Simulation summary

[r2SCAN meta-GGA] amorphous NiTi (atomic ratio Ni:Ti = 62:38) (remark: a learned potential made the glass; the density missed its lab check): E = 115.573 GPa, mean coordination by solid-angle shells = 12.310, mean bond length by solid-angle shells = 2.619 Å
[r2SCAN meta-GGA] tantala (Ta2O5) (Cm): root mean square displacement (RMSD) of Ta along the crystallographic a axis at 298 K = 0.063 Å, RMS atomic displacement (Ta, b axis, 298 K) = 0.062 Å, rms displacement of Ta along c at 298 K = 0.060 Å, root mean square displacement (RMSD) of O along the crystallographic a axis at 298 K = 0.081 Å, RMS atomic displacement (O, b axis, 298 K) = 0.085 Å, rms displacement of O along c at 298 K = 0.077 Å
[r2SCAN+U] Mn2FeGaO6 (P1): root mean square displacement (RMSD) of Ga along the crystallographic a axis at 298 K = 0.063 Å, RMS atomic displacement (Ga, b axis, 298 K) = 0.064 Å, rms displacement of Ga along c at 298 K = 0.066 Å, root mean square displacement (RMSD) of O along the crystallographic a axis at 298 K = 0.069 Å, RMS atomic displacement (O, b axis, 298 K) = 0.073 Å, rms displacement of O along c at 298 K = 0.073 Å
[r2SCAN with HSE06 band edges] Al4GeO8 (C2/m), Sb_Ge center, Δμ at the growth limit of lowest defect ΔHf: E_form at the VBM (q = +1) = -2.41 eV, E_form at the VBM (q = 0) = 2.51 eV, E_form at the VBM (q = -1) = 7.08 eV
[r2SCAN meta-GGA] CoCuSb (P4/nmm): spin-wave stiffness = 784 meV Å², Aex = 9.4 pJ/m
[HSE06 hybrid DFT] amorphous AlN, Ru_Al center (remark: this method missed its lab check in oxides; a learned potential made the glass): spread (1σ) across sites of the vertical defect level above Ev for charge +3 to +2 = 0.63 eV, spread (1σ) across sites of the vertical defect level above Ev for charge +2 to +1 = 0.24 eV, spread (1σ) across sites of the vertical defect level above Ev for charge +1 to 0 = 0.27 eV, spread (1σ) across sites of the vertical defect level above Ev for charge 0 to +1 = 0.28 eV, spread (1σ) across sites of the vertical defect level above Ev for charge 0 to -1 = 0.36 eV, spread (1σ) across sites of the vertical defect level above Ev for charge -1 to 0 = 0.45 eV
[r2SCAN+rVV10] Fm-3m CdF2(111) on I-42d SiO2(110): ideal work of separation = 0.49 J m-2, interfacial dipole = -0.96 eV
[r2SCAN meta-GGA] MoCoP (Pnma): mean spins by Hirshfeld partitioning (Co) = 0.39 μB
[r2SCAN meta-GGA] Y4Pd3Au (Pmm2), 197Au Mössbauer parameters: Au Mössbauer ΔEQ = -2.10 mm/s, electric field gradient Vzz at Au = -18.0 ×10²¹ V/m², EFG asymmetry parameter η at the Au site = 0.78
[r2SCAN+SOC] Fe3Pt (I4/mmm): magneto-crystalline anisotropy energy density K_MCA = -0.20 MJ/m³, E_MAE = -0.022 meV per magnetic atom
[r2SCAN+U] Co(VO)2(PO4)2·4H2O (P-1), at 300 K: lattice thermal conductivity along the a axis = 4.2 W/(m·K), lattice contribution to the b-axis thermal conductivity = 4.1 W/(m·K)
[r2SCAN meta-GGA] TiCoPt2 (P4/mmm): electric field gradient Vzz at Pt = 5.71 ×10²¹ V/m², EFG asymmetry parameter η at the Pt site = 0.07